DFT results

According to DFT (PBE), a (001)-oriented epsilon-Ti₂N surface (P4₂/mnm, No. 136) (6.1 Å film) has a surface energy per unit area of 2.6 J/m2.
According to hybrid DFT (HSE06), a (112̄0)-oriented HgZnTe₂ surface (P3m1, No. 156) (8.9 Å film) has an ionization energy of 5.7 eV.
According to DFT (r2SCAN), a (010)-oriented Hf₂CN surface (Pmmn, No. 59) (4.6 Å film) has a DOS near E_F (about ±0.2 eV) of 0.334 states/eV per atom.
According to MACE-MPA-0 (machine-learned potential), a neutral Ga antisite on the Al site (Ga_Al) in In₂GaAlO₆ (R3, No. 146) (40-atom cell, from the pure elements) has a formation energy E_f of 2.8 eV.
According to DFT (PBEsol), Pd substituting for Mn (8-fold site) in Fe2CoMn2 (I4mm) (1 in 10) has a lattice parameter a of 2.772 angstrom, a lattice constant c of 14.32 angstrom, a ⟨d⟩ from the doped site to its 8 NNs of 2.525 angstrom and a change in cell volume per atom of 0.868 %.
According to HSE03, Ta2O5 (Cmmm) has a calculated largest eigenvalue gap in the neighborhood of the Fermi level of 3.247 eV and a calculated HOMO-LUMO energy gap ΔE_HL of 3.247 eV. Experimentally, Ta2O5 (phase not stated) has a band gap of 4.2 eV (300 K).
At the DFT (PBEsol) level, a (001)-oriented K2NiF4-type Ba₂ZrO₄ surface (13.4 Å film) shows a calculated band gap of 2.9 eV.
At the DFT (PBEsol) level, a neutral Si vacancy in Si3Ge5 (P-43m) (32-atom cell, Ge-rich) (remark: doubtful: it includes the strain energy of another functional's geometry) shows a formation energy E_f of 3.0 eV.
At the DFT-LDA level, VWN₂ (Pmm2, No. 25) shows a DOS near E_F (about ±0.4 eV) of 0.446 states/eV per atom.
According to DFT (PBEsol), a neutral N vacancy (V_N) (site 2 of 3) in Al₄GaN₅ (R3̄m, No. 166) (40-atom cell) has a mean outward NN displacement Δr around the defect of 0.011 angstrom and a largest displacement magnitude among host-lattice atoms of 0.032 angstrom.
According to DFT (PBEsol), a (112̄0)-oriented WCr₂P₃ surface (P6̄m2, No. 187) (7.8 Å film) (remark: doubtful) has an average nearest-neighbour interatomic distance of 2.288 angstrom, a distance between the top and bottom atomic planes of the slab of 6.582 angstrom and a min. internuclear distance of 2.218 angstrom.
At the optB88-vdW level, the (110) surface of LiGaS2 (I-42d) (6.0 Å film) shows an ionization energy of 6.2 eV.
According to DFT (PBEsol), a (010)-oriented VGeSn surface (Fdd2, No. 43) (11.2 Å film) has a surface energy per unit area of 1.1 J/m2.
At the DFT-LDA level, ScAlO₃ (R3c, No. 161) (remark: doubtful: it includes the strain energy of another functional's geometry) shows a heat of formation of -3.6 eV per atom.
At the PBE+rVV10L level, In₄Ga₂P₃SbAs₂ (Cm, No. 8) (remark: doubtful: it includes the strain energy of another functional's geometry) shows a heat of formation of -0.2 eV per atom.
At the DFT (r2SCAN) level, a (101)-oriented CuAu-type NiPt surface (13.0 Å film) shows a DOS near E_F (about ±0.2 eV) of 0.876 states/eV per atom, a spin polarisation near the Fermi level of -61.58 % and a maximum site-projected spin moment of 1.151 μ_B.
At the hybrid DFT (HSE06) level, a (112̄0)-oriented CdHgTe₂ surface (R3m, No. 160) (4.6 Å film) shows an ionization energy of 5.6 eV.
According to HSE06@PBE, Hf₃Zr₂S₃Se₇ (P3m1, No. 156) has a calculated largest eigenvalue gap in the neighborhood of the Fermi level of 1.061 eV and a calculated HOMO-LUMO energy gap ΔE_HL of 1.061 eV.
At the DFT (PBEsol) level, SnSiO₄ (Pmmm, No. 47) shows a maximum zone-centre phonon frequency ω_max of the modelled cell of 900.2 cm⁻¹.
At the DFT (PBE) level, rhombohedral Sb (R-3m) shows a lattice parameter a of 4.377 angstrom and a lattice constant c of 11.49 angstrom. As measured, Sb (R-3m) has a = 4.307, c = 11.273 Å (rhombohedral, hexagonal axes).
According to DFT (PBE), VMoH (Cm, No. 8) has a heat of formation of -0.1 eV per atom.
At the DFT (PBE) level, a (112̄0)-oriented TaNbC surface (P3m1, No. 156) (6.3 Å film) shows an average nearest-neighbour interatomic distance of 2.117 angstrom, a distance between the top and bottom atomic planes of the slab of 4.584 angstrom and a min. internuclear distance of 2.084 angstrom.
According to revPBE, the (001) surface of α-Sn (Fd-3m) (10.0 Å film, hydrogen-capped) has a CBM depth below vacuum of 4.4 eV.
At the PET-OMat-S (machine-learned potential) level, the (11-20) surface of BaHfSbBi (R3m) (4.4 Å film) shows a surface energy per unit area of 0.4 J/m2.
According to B3LYP, CdZnO2 (P-4m2) has a calculated largest eigenvalue gap in the neighborhood of the Fermi level of 1.817 eV and a calculated HOMO-LUMO energy gap ΔE_HL of 1.817 eV.
At the r2SCAN+D3(BJ)-ATM level, a neutral S vacancy (V_S) (site 4 of 4) in Sn₄S₅Se₂Te (Cm, No. 8) (24-atom cell, from the pure elements) (remark: doubtful: it includes the strain energy of another functional's geometry) shows a formation energy E_f of 1.7 eV.
At the HSE06@PBE level, a (110)-oriented SiSe₂ surface (I4̄2d, No. 122) (6.3 Å film) shows a calculated smallest direct gap of 2.779 eV.
At the PET-OMat-S (machine-learned potential) level, a Na-for-Zr substitution (Na_Zr) in ZrV₂ (I4₁/amd, No. 141) (under +2.4% of biaxial strain in the (001) plane, 1 in 8) shows a substitutional energy of 3.1 eV.
At the DFT (PBE) level, WMoC₂S₂ (Cm, No. 8) shows a DOS near E_F (about ±0.2 eV) of 0.355 states/eV per atom.
At the PBE+D3(BJ) level, a 2D sheet of BiSbTe₃ (P2₁/m, No. 11) (2 layers) shows a calculated smallest direct gap of 0.499 eV.
At the revPBE level, Pd (Fm-3m) (remark: doubtful) shows a DOS near E_F (about ±0.4 eV) of 1.577 states/eV per atom.
According to DFT (PBE), a neutral O vacancy (V_O) (next to 1 Li, 1 Nb and 1 Ta) in Li₂TaNbO₆ (Amm2, No. 38) (30-atom cell, from the pure elements) has a formation energy E_f of 5.7 eV.